First-principles data

[r²SCAN] cubic AsIn in F4̄3m, [111] tensile test at a constant confining pressure of 8 GPa, other stresses relaxed, stress and strain measured from the hydrostatically compressed state (remark: not checked against measurements): ideal tensile strength σ_ideal at the first Cauchy stress maximum = 19.3 GPa, critical engineering strain εc at peak tensile stress = 25 %
[GGA-PBEsol] Ge in Fd3̄m, ordered alloy with Mg substituting for 1 of 16 Ge atoms, F4̄3m Ge₁₅Mg cell, zero net charge, [111] tensile loading, transverse and shear stresses relaxed (remark: not checked against measurements; earlier instabilities weren't tested): ideal tensile strength σ_ideal at the first Cauchy stress maximum = 10.4 GPa, critical engineering strain εc at peak tensile stress = 17.5 %, relative change in theoretical tensile strength σth vs. the pure host = -23.2 %
[r²SCAN] Cu in Fm3̄m, ordered alloy with Ga substituting for 1 of 16 Cu atoms, neutral Im-3m Cu₁₅Ga cell, [110] uniaxial tensile loading, all other stresses relaxed to zero (remark: not checked against measurements; earlier instabilities weren't tested): ideal tensile strength σ_ideal at the first Cauchy stress maximum = 4.96 GPa, critical engineering strain εc at peak tensile stress = 6.9 %, relative change in theoretical tensile strength σth vs. the pure host = -8.8 %
[GGA-PBEsol] hexagonal CW in P6̄m2, WC-type, [0001] tension under a constant hydrostatic pressure of 4 GPa, other stress components relaxed, stress and strain relative to the hydrostatic state (remark: not checked against measurements; in r2SCAN an instability sets in before the peak): ideal tensile strength σ_ideal at the first Cauchy stress maximum = 113.2 GPa, critical engineering strain εc at peak tensile stress = 30 %
[GGA-PBEsol] TiN in Fm-3m, ordered alloy with Co on 1 of 8 Ti sites, neutral Ti7CoN8 cell of symmetry Fm-3m, in tension along [100], other stresses relaxed (remark: not checked against measurements; earlier instabilities weren't tested; the pure host has one before its peak): ideal tensile strength σ_ideal at the first Cauchy stress maximum = 30.7 GPa, critical engineering strain εc at peak tensile stress = 12.5 %, relative change in theoretical tensile strength σth vs. the pure host = -13.7 %
[r²SCAN] ZrO2 in Pca21, polar orthorhombic structure, axes b < c < a, in tension along [001], other stresses relaxed (remark: this method missed its lab check; the functionals may not fail in the same way): ideal tensile strength σ_ideal at the first Cauchy stress maximum = 21.4 GPa, ideal strength to Young's modulus ratio = 0.065
[RPBE] cubic BeTe in F4̄3m, under [111] uniaxial tensile stress (remark: the same calculation in r2SCAN missed its lab check): ideal tensile strength σ_ideal at the first Cauchy stress maximum = 8.49 GPa